crystal; case; method; remark; chlorine-lanthanum distance in the transition-state geometry, for the bond that forms [Å]; silicon-fluorine distance in the transition-state geometry, for the bond that forms [Å]; Si-Cl separation at the saddle point (bond broken in the reaction) [Å]; F-La interatomic distance at the saddle point, shorter of two bonds the reaction breaks [Å]; F–La distance at the saddle point, longer of two bonds broken by the reaction [Å]; ω_imag at the TS, lower bound on its absolute value [1/cm]
LaF3(0001); ligand transfer F* + SiHCl3 → Cl* + SiHFCl2, which hands Cl to a top La atom (originally bonded to 9 F), 1.33 nm² cell; r²SCAN+rVV10; other bonds change too; 2.87; 1.64; 2.47; 2.60; 3.17; 40